First-principles data

We ran r²SCAN on a (0001) slab of rhombohedral B1 Pd6 Y2 (R-3m) (film thickness 9.3 Å) and found that its surface energy γ is 1.36 J/m2. When a (111) slab of cubic Al2 N1 Y6 (Fm-3m) (film thickness 21.9 Å) is calculated with LDA (remark: doubtful: it includes the strain energy of another functional's geometry), the surface energy γ is 1.26 J/m2. We ran EAM (force field) on a (110) slab of tetragonal Fe3 Ni1 Pt2 (P4/mmm) (film thickness 11.2 Å) and found that its surface energy γ is 2.39 J/m2. We ran r²SCAN on a (110) slab of monoclinic Au1 La2 O1 P2 (C2/m) (film thickness 4.0 Å) and found that its surface energy γ is 0.89 J/m2. We ran r²SCAN+SOC on a (100) slab of orthorhombic Al6 Au2 Pd1 (Immm) (film thickness 6.3 Å) and found that its surface energy γ is 1.37 J/m2. When a (11-20) slab of hexagonal As1 Pt1 Sr1 (P-6m2) (film thickness 6.4 Å) is calculated with r²SCAN+SOC (remark: doubtful: it includes the strain energy of another functional's geometry), the surface energy γ is 1.04 J/m2. When a (10-10) slab of epsilon-In2S3 (film thickness 7.6 Å) is calculated with PBEsol+D3(BJ) (remark: doubtful: it includes the strain energy of another functional's geometry), the surface energy γ is 0.71 J/m2. We ran HSE on a (11-20) slab of hexagonal Mn1 Ni1 Sn1 (P6_3/mmc) (film thickness 8.6 Å) (remark: doubtful: it includes the strain energy of another functional's geometry) and found that its surface energy γ is 1.01 J/m2. When a (110) slab of cubic Cu2 Ga1 Ti1 (Fm-3m) (film thickness 4.2 Å) is calculated with r²SCAN, the surface energy γ is 1.70 J/m2. We ran optPBE-vdW on a (110) slab of cubic Fe1 Mn1 Pt1 Ti1 (F-43m) (film thickness 4.2 Å) (remark: doubtful: it includes the strain energy of another functional's geometry) and found that its surface energy γ is 2.01 J/m2. When a (100) slab of orthorhombic Cd1 Hg2 S1 Te2 (Imm2) (film thickness 8.9 Å) is calculated with r²SCAN, the surface energy γ is 0.20 J/m2. We ran r²SCAN+SOC on a (11-20) slab of hexagonal Ag1 Al2 Pt1 Ti2 (P-6m2) (film thickness 4.4 Å) (remark: doubtful: it includes the strain energy of another functional's geometry) and found that its surface energy γ is 1.67 J/m2. When a (10-10) slab of hexagonal Pt1 Sc6 Se2 (P-62m) (film thickness 12.9 Å) is calculated with HSE (remark: doubtful: it includes the strain energy of another functional's geometry), the surface energy γ is 0.65 J/m2. We ran BLYP on the (100) surface of BaPt4Si4 (I4/m) (8.4 Å film) (remark: doubtful: it includes the strain energy of another functional's geometry) and found that its surface energy γ is 0.86 J/m2. We ran r²SCAN-L on a (101) slab of tetragonal Au4 Ca1 Pd2 (I4/mmm) (film thickness 12.7 Å) (remark: doubtful: it includes the strain energy of another functional's geometry) and found that its surface energy γ is 1.01 J/m2. When a (100) slab of orthorhombic Al1 Ru3 Sc2 (Cmmm) (film thickness 10.8 Å) is calculated with PET-MAD-S 1.6 (machine-learned potential), the surface energy γ is 2.26 J/m2. When a (11-20) slab of trigonal Ni1 Ru1 (P3m1) (film thickness 7.9 Å) is calculated with GGA-PBEsol, the surface energy γ is 3.09 J/m2. We ran GGA-PBEsol on a (11-20) slab of rhombohedral Al1 In3 P4 (R-3m) (film thickness 7.6 Å) and found that its surface energy γ is 0.68 J/m2. When a (010) slab of monoclinic Hf2 S3 (C2/m) (film thickness 10.6 Å) is calculated with r²SCAN, the surface energy γ is 0.78 J/m2. When the (010) surface of W2Si3Ge (Amm2) (4.6 Å film) is calculated with GGA-PBEsol, the surface energy γ is 2.29 J/m2. We ran BLYP on a (100) slab of orthorhombic Mo3 Ta3 W2 (Immm) (film thickness 6.4 Å) (remark: doubtful: it includes the strain energy of another functional's geometry) and found that its surface energy γ is 3.04 J/m2. We ran GGA-PBEsol on a (110) slab of tetragonal Mg1 Ni1 Sc1 (P4/mmm) (film thickness 9.0 Å) and found that its surface energy γ is 1.25 J/m2. When a (010) slab of monoclinic Al1 As1 Ge1 Sr2 (P2_1/m) (film thickness 12.8 Å) is calculated with HISS (remark: doubtful: it includes the strain energy of another functional's geometry), the surface energy γ is 0.84 J/m2. When the (110) surface of ScNbRuRh (F-43m) (13.4 Å film) is calculated with GGA-PBEsol, the surface energy γ is 1.91 J/m2. When a (100) slab of orthorhombic Cd1 Pb3 S4 (Imm2) (film thickness 4.1 Å) is calculated with HSE12+SOC (remark: doubtful: it includes the strain energy of another functional's geometry), the surface energy γ is 0.11 J/m2. We ran r²SCAN+rVV10 on the (110) surface of Sc2MoMn (P4mm) (4.3 Å film) and found that its surface energy γ is 1.83 J/m2. We ran GGA-PBEsol on a (110) slab of triclinic Mo13 W2 (P-1) (film thickness 8.4 Å) (remark: doubtful: a label or description may not fit the structure that was computed) and found that its surface energy γ is 3.58 J/m2. We ran r²SCAN on a (001) slab of cubic N4 O1 Sr8 (F-43m) (film thickness 5.4 Å) and found that its surface energy γ is 0.43 J/m2. When a (110) slab of tetragonal C1 Mg1 N2 (I-42d) (film thickness 6.3 Å) is calculated with MS1 (remark: doubtful: it includes the strain energy of another functional's geometry), the surface energy γ is 0.35 J/m2. We ran PET-MAD-S 1.6 (machine-learned potential) on a (010) slab of monoclinic S2 Sb1 Te3 Y6 (C2/m) (film thickness 18.5 Å) and found that its surface energy γ is 0.97 J/m2. When a (110) slab of tetragonal C5 Hf1 Ta4 (I4/m) (film thickness 10.0 Å) is calculated with r²SCAN, the surface energy γ is 2.72 J/m2. We ran LDA on a (010) slab of monoclinic Cd2 O4 Sn1 (C2/m) (film thickness 8.2 Å) and found that its surface energy γ is 1.40 J/m2.